First-principles data

Task: estimate the PBEsol result for chalcopyrite MgSiP2 [I-42d] ([100] axis strained uniaxially by +0.5%).
Answer: onset of the high-absorption region (α ≥ 10/μm) 2.638 eV, reflectance (589 nm) 32.81 %, real part of the complex refractive index at 589 nm 3.681, imaginary refractive index (589 nm) 0.045, real part of the complex refractive index at 193 nm 1.459 and imaginary refractive index (193 nm) 2.604

Task: estimate the PBEsol result for trigonal Ti3Ru4Ir2Al3 [P-3m1].
Answer: mean atomic volume 13.7 A^3/atom

Task: estimate the r2SCAN result for monoclinic La2CuP2O [C2/m] (under biaxial strain of -1.5% in the (001) plane, other dimensions fixed).
Answer: average nearest-neighbour interatomic distance 2.315 angstrom, shortest P–neighbor distance in the first coordination shell 2.208 angstrom and distance from phosphorus to the furthest atom in its first coordination sphere 2.301 angstrom

Q: What does MACE-MPA-0 (machine-learned potential) give for monoclinic Co3Ag2Cu2 [Cm]?
A: The heat of formation is 0.28 eV atom⁻¹.

Task: estimate the optB88-vdW result for monoclinic Ni3Sb4 [C2/m] (at p = 7.5 GPa).
Answer: mean atomic volume 18.4 A^3/atom

Task: estimate the HSE06 result for orthorhombic ScZr2NbC4 [Imma] (remark: doubtful: it includes the strain energy of another functional's geometry).
Answer: energy per atom referenced to the P2/m atomic arrangement 21.04 meV atom⁻¹

Task: estimate the PET-OMAD-S (machine-learned potential) result for monoclinic HfZr5N5 [C2/m].
Answer: polycrystalline shear modulus in the Voigt-Reuss-Hill approximation 110.2 GPa, E_VRH 281.9 GPa, ν (Hill average) 0.279, polycrystalline longitudinal sound velocity 6.578 km s⁻¹, transverse sound velocity vt of the polycrystalline aggregate 3.640 km s⁻¹ and Debye temperature from elastic constants 516.2 K

Task: estimate the PET-OMAD-S (machine-learned potential) result for MgScAlTe4 [I-4].
Answer: mean atomic volume 33.0 A^3/atom

Task: estimate the r2SCAN result for YGe3 [Cmcm] (at 2 GPa).
Answer: DOS near EF (about ±0.2 eV) 0.282 states/eV per atom, polycrystalline shear modulus in the Voigt-Reuss-Hill approximation 62.56 GPa, E_VRH 152.1 GPa, ν (Hill average) 0.216, polycrystalline longitudinal sound velocity 5.230 km s⁻¹ and transverse sound velocity vt of the polycrystalline aggregate 3.148 km s⁻¹

Q: What does PBEsol give for hexagonal Ba2PdNiSb2 [P-6m2]?
A: The transverse sound velocity vt of the polycrystalline aggregate is 1.789 km s⁻¹ and the Debye temperature from elastic constants is 196.5 K.

Q: What does HSE06+BSE give for cubic Kr [Fm-3m] (at p = 2 GPa)?
A: The lowest direct exciton binding energy is 1.207 eV, the energy of the lowest optically active exciton is 7.645 eV and the n(589 nm) with excitonic effects is 1.627.
Experiment gives Kr (solid, Fm-3m) at ambient pressure an exciton binding energy of 1.5 eV (single crystal, n=1 Frenkel exciton) and a refractive index of 1.346 (at 546.1 nm, solid at the triple point).

Q: What does MACE-MPA-0 (machine-learned potential) give for tetragonal RhPdNi2Ge2 [P4mm] (uniaxially strained by +1.5% along [100], zero transverse strain)?
A: The strain energy per atom is 1.824 meV atom⁻¹ and the σ (uniaxial, tension positive) is 2.849 GPa.

Task: estimate the PET-MAD-S 1.6 (machine-learned potential) result for tetragonal GeHf2C2Sn [I-4m2] (remark: doubtful: it relaxed to a cell whose proportions differ from the given one's by over 8%).
Answer: elastic stiffness constant C11 158.7 GPa, elastic stiffness constant C12 62.36 GPa, elastic stiffness constant C13 100.8 GPa, elastic stiffness constant C33 217.1 GPa and elastic stiffness constant C44 -151.3 GPa

Q: What does rev-vdW-DF2 give for trigonal ZrVS2Se2 [P-3m1] (biaxial ε∥ = +2%, (0001) plane)?
A: The cell length a is 3.599 angstrom, the unit-cell parameter c is 11.65 angstrom, the mass density is 4.628 g/cc, the average nearest-neighbour interatomic distance is 2.549 angstrom, the shortest Zr–neighbor distance in the first coordination shell is 2.557 angstrom and the distance from zirconium to the furthest atom in its first coordination sphere is 2.557 angstrom.

Task: estimate the HSE06 result for AuRhSe2 [P63/mmc] (+4.5% shear strain between [0001] and [11-20]).
Answer: calculated direct band gap 1.651 eV, strain energy per atom 2.109 meV atom⁻¹ and shear stress 0.683 GPa

Q: What does HSE06 give for tetragonal CeIrAl4Ga2 [P4/mmm] (at p = 6 GPa)?
A: The calculated bandgap is 0.00 eV.